Simulation summary

We ran PBEsol on the orthorhombic PdPtGeSi (100) surface (space group Pmn2₁) (5.4 Å film) and found that its work function Φ is 4.72 eV.
We ran PBE on the orthorhombic FeCo (010) surface (space group Cmmm) (8.1 Å film) and found that its work function Φ is 4.90 eV.
When a (100) film of VO2 (about 11 Å thick, with Se for the outermost O) is calculated with r2SCAN, the work function Φ is 5.42 eV.
When the (101) surface of PdPb2 (space group I4/mcm) (8.9 Å film) is calculated with PBEsol, the work function Φ is 4.03 eV.
We ran r2SCAN on the (001) surface of HfZr2N3 (space group I4/mmm) (13.7 Å film) and found that its work function Φ is 1.97 eV.
We ran BLYP on the (110) surface of MnFe (space group P4/mmm) (6.9 Å film) (remark: doubtful) and found that its work function Φ is 4.42 eV.
We ran r2SCAN on the (010) surface of Hf2CoNi3Si4 (space group Cm) (3.7 Å film) (remark: doubtful: the cells may differ in a second way, such as a distortion that only some of them made, so their differences needn't come from the stated change) and found that its work function Φ is 4.46 eV.
When the orthorhombic VTiSi₄ (110) surface (space group F222) (8.1 Å film) is calculated with PBE, the work function Φ is 4.14 eV.
When the (10-10) surface of GaSn (space group P63/mmc) (7.6 Å film) is calculated with LDA, the work function Φ is 4.34 eV.
We ran PBEsol on the monoclinic NiPdSi₂ (110) surface (space group P2₁/m) (8.6 Å film) and found that its work function Φ is 4.69 eV.
We ran PBEsol on the cubic NiW₃ (111) surface (space group Pm3̄m) (6.7 Å film) and found that its work function Φ is 5.08 eV.
We ran LDA on the (11-20) surface of MoP (space group P-6m2) (4.8 Å film) and found that its work function Φ is 4.99 eV.
When a (010) film of WZrSi2 (about 10 Å thick (on the ordered crystal's own axes), with Hf for the outermost Zr) is calculated with revPBE, the work function Φ is 3.28 eV.
When the trigonal PtSeTe (112̄0) surface (space group P3m1) (9.8 Å film) is calculated with PBE, the work function Φ is 4.68 eV.
We ran PBE on Cl at the Se position (Cl_Se) (6-fold site) in a sheet of bismuth selenide (under +1% of biaxial strain in its plane, 8.33% Cl) and found that its work function Φ is 4.56 eV.
We ran PBE on the hexagonal CuAl (112̄0) surface (space group P6̄m2) (5.6 Å film) and found that its work function Φ is 4.03 eV.
When the half-Heusler PdScSb (110) surface (6.7 Å film) is calculated with BLYP (remark: doubtful), the work function Φ is 3.70 eV.
We ran PBE+D3(BJ) on a sheet of HfSnSe2Te2 (space group Pm) (2 layers) (remark: doubtful) and found that its work function Φ is 5.39 eV.
When the orthorhombic cobalt monoboride (100) surface (space group Pnma) (10.2 Å film) is calculated with PBEsol, the work function Φ is 4.43 eV.
When the rutile-type vanadium(II) fluoride (001) surface (4.9 Å film) is calculated with PBE, the work function Φ is 2.74 eV.
We ran LDA on the (001) surface of Ru2Pt (space group Immm) (12.4 Å film) and found that its work function Φ is 4.37 eV.
We ran PBE+D3 on a thin film exposing the (101̄0) face of CuAuSb₂ (about 11 Å thick) and found that its work function Φ is 4.34 eV.
When the (010) surface of TaNbAsP (space group Imm2) (5.1 Å film) is calculated with PBEsol, the work function Φ is 4.52 eV.
When the B2 cobalt aluminide (110) surface (space group Pm3̄m) (16.2 Å film) is calculated with PBE, the work function Φ is 4.86 eV.